Task: estimate the LAK on r2SCAN geometries result for an O atom (bonded to 1 In and 2 Zn at 1.90 to 2.00 Å) in amorphous mixed oxide of indium, gallium and zinc in the atomic proportions 5:1:3 (no defects, quench #6) (remark: such values missed their lab check; a learned potential made the glass).
Answer: C_Q(¹⁷O) 3.79 MHz

Q: What does r2SCAN with semicore states give for an O atom (bonded to 4 In at 2.08 to 2.23 Å) in amorphous indium gallium oxide with an atomic In:Ga ratio of 3:1 (no defects, quench #5) (remark: such values missed their lab check; a learned potential made the glass; the sign means little, as η is near 1)?
A: The C_Q(¹⁷O) is 0.71 MHz.

Task: estimate the LAK on r2SCAN geometries result for an O atom (bonded to 3 Ga at 1.89 to 2.00 Å) in amorphous gallium zinc oxide with an atomic Ga:Zn ratio of 2:1 (no defects, quench #7) (remark: such values missed their lab check; a learned potential made the glass).
Answer: C_Q(¹⁷O) 5.39 MHz

Task: estimate the LAK on r2SCAN geometries result for an O atom (bonded to 4 Zn; 2.45 Å from the defect) at interstitial H (charge -1; as a hydroxyl; nearest metals Zn at 2.4 Å, Zn at 2.4 Å, Ga at 2.6 Å, In at 2.7 Å and Ga at 3.0 Å) in amorphous mixed oxide of indium, gallium and zinc in the atomic proportions 1:3:6 (remark: such values missed their lab check; a learned potential made the glass; metals trap two of the electrons, and in HSE06 such forms are almost never as stable as charge +1; includes a lasting rearrangement of the glass; the sign means little, as η is near 1).
Answer: C_Q(¹⁷O) -3.11 MHz

Q: What does HSE06 on r2SCAN geometries give for an O atom (bonded to 2 In, 1 Ga and 1 Zn; to 3 In and 1 Zn without the defect; 3.40 Å from the defect) at an O vacancy holding two H (charge +2; as one H on metal and a hydroxyl; the missing O was bonded to 3 In and 1 Ga; nearest metals In at 2.1 Å, In at 2.2 Å, Ga at 2.4 Å, In at 2.4 Å and Ga at 3.7 Å) in amorphous mixed oxide of indium, gallium and zinc in the atomic proportions 3:2:1 (remark: such values missed their lab check; a learned potential made the glass)?
A: The C_Q(¹⁷O) is 1.75 MHz.

Task: estimate the HSE06 on r2SCAN geometries result for an O atom (bonded to 1 In and 3 Zn; 2.86 Å from the defect) at an O vacancy holding two H (charge +2; as one H on metal and a hydroxyl; the missing O was bonded to 2 In and 1 Zn; nearest metals Zn at 1.9 Å, In at 2.0 Å, In at 2.0 Å, In at 3.2 Å and Zn at 3.9 Å) in amorphous indium zinc oxide with an atomic In:Zn ratio of 1:2 (remark: such values missed their lab check; a learned potential made the glass; the sign means little, as η is near 1).
Answer: C_Q(¹⁷O) 2.15 MHz

Q: What does r2SCAN give for an O atom (bonded to 2 In and 1 Ga; 3.10 Å from the defect) at an O vacancy (charge +2; the missing O was bonded to 4 In; nearest metals In at 2.3 Å, In at 2.4 Å, In at 2.5 Å, In at 2.8 Å and In at 3.0 Å) in amorphous indium gallium oxide with an atomic In:Ga ratio of 2:1 (remark: such values missed their lab check; a learned potential made the glass)?
A: The C_Q(¹⁷O) is 5.70 MHz and the quadrupole asymmetry parameter η is 0.32.

Task: estimate the LAK on r2SCAN geometries result for an O atom (bonded to 3 In and 1 Zn; 2.77 Å from the defect) at an O vacancy (charge 0; the missing O was bonded to 4 In; nearest metals In at 1.8 Å, In at 2.1 Å, In at 2.2 Å, In at 2.8 Å and In at 3.5 Å) in amorphous mixed oxide of indium, gallium and zinc in the atomic proportions 4:1:1 (remark: such values missed their lab check; a learned potential made the glass; includes a lasting rearrangement of the glass).
Answer: C_Q(¹⁷O) -1.64 MHz

Task: estimate the HSE06 on r2SCAN geometries result for an O atom (bonded to 3 In; 3.13 Å from the defect) at an O vacancy (charge +2; the missing O was bonded to 3 In; nearest metals In at 2.2 Å, In at 2.5 Å, In at 3.1 Å, Ga at 3.5 Å and In at 3.5 Å) in amorphous In-Ga-Zn oxide (In:Ga:Zn = 3:1:1) (remark: such values missed their lab check; a learned potential made the glass).
Answer: C_Q(¹⁷O) 3.12 MHz

Task: estimate the LAK on r2SCAN geometries result for an O atom (bonded to 3 In and 1 Ga at 1.88 to 2.51 Å) in amorphous indium gallium oxide with an atomic In:Ga ratio of 1:2 (no defects, quench #3) (remark: such values missed their lab check; a learned potential made the glass; the sign means little, as η is near 1).
Answer: C_Q(¹⁷O) -1.91 MHz

Q: What does HSE06 on r2SCAN geometries give for an O atom (neighbours In at 2.14 Å (which has 5 O), In at 2.17 Å (6 O), Zn at 2.18 Å (5 O), In at 2.19 Å (6 O); 2.9 Å from the defect) at an O vacancy holding one H (charge +1; as H on metal; the missing O was bonded to 1 In and 2 Ga; nearest metals Ga at 1.7 Å, In at 2.7 Å, Ga at 2.9 Å, Ga at 3.0 Å and Zn at 3.1 Å) in amorphous In-Ga-Zn oxide (In:Ga:Zn = 1:2:1) (remark: such values missed their lab check; a learned potential made the glass)?
A: The C_Q(¹⁷O) is -3.51 MHz and the quadrupole asymmetry parameter η is 0.89.

Q: What does r2SCAN with semicore states give for an O atom (bonded to 2 In and 1 Ga at 2.09 Å) in amorphous mixed oxide of indium, gallium and zinc in the atomic proportions 2:3:1 (no defects, quench #4) (remark: such values missed their lab check; a learned potential made the glass)?
A: The C_Q(¹⁷O) is 4.26 MHz.

Task: estimate the HSE06 on r2SCAN geometries result for an O atom (bonded to 4 In; 2.98 Å from the defect) at interstitial H (charge +1; as a hydroxyl; nearest metals In at 2.5 Å, In at 2.6 Å, Zn at 2.7 Å, In at 2.8 Å and Zn at 2.9 Å) in amorphous indium zinc oxide with an atomic In:Zn ratio of 2:1 (remark: such values missed their lab check; a learned potential made the glass).
Answer: C_Q(¹⁷O) 3.98 MHz

Task: estimate the LAK on r2SCAN geometries result for an O atom (bonded to 3 In; 3.35 Å from the defect) at an O vacancy with one H 2.1 Å away (charge -1; as H on metal; the missing O was bonded to 2 In and 1 Ga; the metals nearest to the vacant site are Ga at 1.6 Å, In at 2.0 Å, In at 2.2 Å, In at 3.7 Å and Ga at 3.7 Å) in amorphous indium gallium oxide with an atomic In:Ga ratio of 1:1 (remark: such values missed their lab check; a learned potential made the glass; it may ionize in a larger cell; metals trap two of the electrons, and in HSE06 such forms are almost never as stable as charge +1).
Answer: C_Q(¹⁷O) 5.42 MHz

Q: What does LAK on r2SCAN geometries give for an O atom (bonded to 3 Ga; 2.72 Å from the defect) at an O vacancy (charge +2; the missing O was bonded to 3 Ga; nearest metals Ga at 1.6 Å, Ga at 2.4 Å, Ga at 3.1 Å, In at 3.3 Å and Ga at 3.6 Å) in amorphous In-Ga oxide (In:Ga = 1:5) (remark: such values missed their lab check; a learned potential made the glass; includes a lasting rearrangement of the glass)?
A: The C_Q(¹⁷O) is 5.01 MHz.

Q: What does LAK on r2SCAN geometries give for an O atom (bonded to 2 In and 2 Zn; 3.40 Å from the defect) at an O vacancy (charge 0; the missing O was bonded to 1 In and 3 Zn; nearest metals In at 1.5 Å, Zn at 1.9 Å, Zn at 2.2 Å, Zn at 2.9 Å and Zn at 3.3 Å) in amorphous indium zinc oxide with an atomic In:Zn ratio of 1:1 (remark: such values missed their lab check; a learned potential made the glass)?
A: The C_Q(¹⁷O) is 2.23 MHz.

Task: estimate the LAK on r2SCAN geometries result for an O atom (bonded to 1 Ga and 2 Zn; 3.67 Å from the defect) at an O vacancy (charge 0; the missing O was bonded to 4 Zn; nearest metals Zn at 1.8 Å, Zn at 1.8 Å, Zn at 1.9 Å, Zn at 3.0 Å and Ga at 3.3 Å) in amorphous gallium zinc oxide with an atomic Ga:Zn ratio of 1:1 (remark: such values missed their lab check; a learned potential made the glass).
Answer: C_Q(¹⁷O) 4.71 MHz

Q: What does HSE06 on r2SCAN geometries give for an O atom (neighbours Zn at 1.94 Å (which has 4 O), Zn at 2.00 Å (4 O), In at 2.11 Å (4 O), In at 2.11 Å (6 O); 2.87 Å from the defect) at an O vacancy holding two H (charge 0; as two H on metals; the missing O was bonded to 1 In and 2 Zn; nearest metals Zn at 1.9 Å, In at 2.1 Å, Zn at 2.1 Å, Zn at 2.8 Å and Zn at 3.0 Å) in amorphous In-Ga-Zn oxide (In:Ga:Zn = 5:1:6) (remark: such values missed their lab check; a learned potential made the glass; includes a lasting rearrangement of the glass)?
A: The C_Q(¹⁷O) is -2.83 MHz and the quadrupole asymmetry parameter η is 0.65.

Task: estimate the r2SCAN result for an O atom (bonded to 1 Ga and 2 Zn; 2.65 Å from the defect) at an O vacancy holding one H (charge +1; as H on metal; the missing O was bonded to 2 In and 2 Zn; nearest metals In at 1.9 Å, Zn at 2.0 Å, Zn at 2.2 Å, In at 3.0 Å and Ga at 3.0 Å) in amorphous mixed oxide of indium, gallium and zinc in the atomic proportions 1:1:4 (remark: such values missed their lab check; a learned potential made the glass).
Answer: C_Q(¹⁷O) 4.34 MHz and quadrupole asymmetry parameter η 0.05

Q: What does r2SCAN give for an O atom (bonded to 4 In; 3.76 Å from the defect) at interstitial H (charge +1; as a hydroxyl; nearest metals In at 2.7 Å, In at 2.7 Å, In at 2.9 Å, Zn at 3.1 Å and In at 3.1 Å) in amorphous mixed oxide of indium, gallium and zinc in the atomic proportions 10:1:1 (remark: such values missed their lab check; a learned potential made the glass)?
A: The C_Q(¹⁷O) is 1.86 MHz and the quadrupole asymmetry parameter η is 0.47.

Q: What does HSE06 on r2SCAN geometries give for an O atom (bonded to 3 In and 1 Zn; 3.31 Å from the defect) at an O vacancy (charge 0; the missing O was bonded to 2 In, 1 Ga and 1 Zn; nearest metals In at 2.3 Å, In at 2.4 Å, Zn at 2.5 Å, Ga at 3.0 Å and Zn at 3.2 Å) in amorphous mixed oxide of indium, gallium and zinc in the atomic proportions 2:1:3 (remark: such values missed their lab check; a learned potential made the glass)?
A: The C_Q(¹⁷O) is 3.01 MHz.

Task: estimate the HSE06 on r2SCAN geometries result for an O atom (bonded to 2 In and 2 Zn; 3.70 Å from the defect) at interstitial H (charge +1; as a hydroxyl; nearest metals Ga at 2.4 Å, Zn at 2.6 Å, In at 2.7 Å, Ga at 3.2 Å and Zn at 3.3 Å) in InGaZnO₄ (amorphous, low density, 4.75 g/cm³) (remark: such values missed their lab check; a learned potential made the glass; includes a lasting rearrangement of the glass).
Answer: C_Q(¹⁷O) 2.26 MHz

Task: estimate the HSE06 on r2SCAN geometries result for an O atom (bonded to 1 In, 1 Ga and 2 Zn; 3.08 Å from the defect) at an O vacancy holding two H (charge 0; as two H on metals; the missing O was bonded to 2 In and 2 Zn; nearest metals Zn at 1.8 Å, In at 2.2 Å, In at 2.4 Å, Zn at 2.6 Å and Ga at 3.3 Å) in amorphous mixed oxide of indium, gallium and zinc in the atomic proportions 1:1:2 (remark: such values missed their lab check; a learned potential made the glass).
Answer: C_Q(¹⁷O) -1.77 MHz

Q: What does LAK on r2SCAN geometries give for an O atom (bonded to 4 In at 2.10 to 2.34 Å) (the lower in coupling of 2 such) in non-crystalline In₂O₃ (no defects, quench #6) (remark: such values missed their lab check; a learned potential made the glass)?
A: The C_Q(¹⁷O) is -1.35 MHz.

Q: What does HSE06 on r2SCAN geometries give for an O atom (bonded to 2 Ga and 1 Zn; 2.61 Å from the defect) at interstitial H (charge -1; as H on metal; nearest metals Ga at 1.5 Å, Zn at 2.1 Å, Ga at 2.5 Å, Ga at 2.8 Å and Ga at 2.9 Å) in amorphous gallium zinc oxide with an atomic Ga:Zn ratio of 5:1 (remark: such values missed their lab check; a learned potential made the glass; usually not the lowest form at this charge)?
A: The C_Q(¹⁷O) is 6.06 MHz.

Q: What does r2SCAN give for an O atom (bonded to 3 Ga; 3.93 Å from the defect) at interstitial H (charge +1; as a hydroxyl; nearest metals Ga at 2.4 Å, Ga at 2.4 Å, Ga at 2.6 Å, Ga at 2.7 Å and Ga at 3.4 Å) in non-crystalline Ga₂O₃ (remark: such values missed their lab check; a learned potential made the glass)?
A: The C_Q(¹⁷O) is 5.88 MHz and the quadrupole asymmetry parameter η is 0.31.

Q: What does HSE06 on r2SCAN geometries give for an O atom (bonded to 1 Ga and 3 Zn; 3.84 Å from the defect) at interstitial H (charge +1; as a hydroxyl; nearest metals Ga at 2.2 Å, Ga at 2.4 Å, Zn at 2.5 Å, Zn at 2.7 Å and Zn at 2.9 Å) in amorphous gallium zinc oxide with an atomic Ga:Zn ratio of 1:2 (remark: such values missed their lab check; a learned potential made the glass)?
A: The C_Q(¹⁷O) is -2.33 MHz.

Q: What does HSE06 on r2SCAN geometries give for an O atom (bonded to 1 In and 2 Ga; 3.26 Å from the defect) at an O vacancy holding one H (charge +1; as H on metal; the missing O was bonded to 3 Ga; nearest metals Ga at 1.8 Å, Ga at 1.8 Å, Ga at 3.3 Å, Ga at 3.4 Å and Ga at 3.4 Å) in amorphous mixed oxide of indium, gallium and zinc in the atomic proportions 1:3:2 (remark: such values missed their lab check; a learned potential made the glass)?
A: The C_Q(¹⁷O) is 5.75 MHz.

Q: What does LAK on r2SCAN geometries give for an O atom (bonded to 1 In and 3 Zn; 2.02 Å from the defect) at an O vacancy (charge +2; the missing O was bonded to 2 In and 2 Zn; nearest metals Zn at 2.3 Å, Zn at 2.4 Å, In at 2.5 Å, In at 2.6 Å and Zn at 2.9 Å) in amorphous indium zinc oxide with an atomic In:Zn ratio of 1:3 (remark: such values missed their lab check; a learned potential made the glass)?
A: The C_Q(¹⁷O) is 1.65 MHz.

Task: estimate the HSE06 on r2SCAN geometries result for an O atom (bonded to 5 Zn; 2.71 Å from the defect) at an O vacancy (charge 0; the missing O was bonded to 2 In and 2 Zn; nearest metals In at 1.5 Å, Zn at 2.0 Å, In at 2.5 Å, Zn at 2.5 Å and Zn at 3.3 Å) in amorphous indium zinc oxide with an atomic In:Zn ratio of 1:5 (remark: such values missed their lab check; a learned potential made the glass; includes a lasting rearrangement of the glass).
Answer: C_Q(¹⁷O) -2.11 MHz

Q: What does LAK on r2SCAN geometries give for an O atom (bonded to 4 In; 2.78 Å from the defect) at an O vacancy holding two H (charge 0; as two H on metals; the missing O was bonded to 2 In and 1 Zn; nearest metals Zn at 1.9 Å, In at 2.2 Å, In at 2.4 Å, Zn at 3.2 Å and In at 3.4 Å) in amorphous indium zinc oxide with an atomic In:Zn ratio of 5:1 (remark: such values missed their lab check; a learned potential made the glass; the structure isn't a minimum in HSE06)?
A: The C_Q(¹⁷O) is 1.67 MHz.

Task: estimate the HSE06 on r2SCAN geometries result for an O atom (bonded to 2 In, 1 Ga and 1 Zn; 3.03 Å from the defect) at an O vacancy holding two H (charge +2; as one H on metal and a hydroxyl; the missing O was bonded to 1 In, 2 Ga and 1 Zn; nearest metals Ga at 1.7 Å, Zn at 2.0 Å, In at 2.2 Å, Ga at 2.9 Å and In at 3.8 Å) in amorphous In-Ga-Zn oxide (In:Ga:Zn = 2:1:1) (remark: such values missed their lab check; a learned potential made the glass; the sign means little, as η is near 1).
Answer: C_Q(¹⁷O) -2.13 MHz